Compound  Space group  Functional  Remark  Result
Ca7Mg2N6  C2/m  r2SCAN meta-GGA  -  hull distance 81 meV per atom; atomization energy per atom 4.00 eV/atom; mass density 2.82 g/cm³
LaIn₂AlSe₆  C2/c, monoclinic  r2SCAN + SOC  -  r2SCAN band gap with spin-orbit coupling 1.66 eV
BaCu₂BiSb  P4/nmm, tetragonal  r2SCAN+rVV10  metallic, and in good metals electrons carry most of the heat  bulk/shear modulus ratio 2.20; longitudinal elastic wave velocity (vl) 3.52 km/s; shear wave velocity 1.87 km/s; Debye velocity 2.09 km/s; Debye temperature (ΘD) 215 K; minimum lattice thermal conductivity 0.48 W/(m·K)
Sr₂AuGa₂  C2/m, monoclinic  r2SCAN meta-GGA  -  theoretical band gap with SOC 0.00 eV
Ba₄Nb₁₄O₂₃  Cmmm, orthorhombic  r2SCAN meta-GGA  -  mean atoms-in-molecules (AIM) charge on Ba 1.61 e; mean atoms-in-molecules (AIM) charge on Nb 1.69 e; mean atoms-in-molecules (AIM) charge on O -1.31 e
SrCaF₄  I4₁/amd, tetragonal  r2SCAN meta-GGA  -  compression modulus 81 GPa
CdNiGa4O8  R3m  r2SCAN+U  -  site-averaged Ni spin moment (incl. induced contributions) 2 Bohr magnetons
Sc₃HfCu₂  P4/mmm, tetragonal  r2SCAN meta-GGA  -  N(EF) 0.80 per eV per atom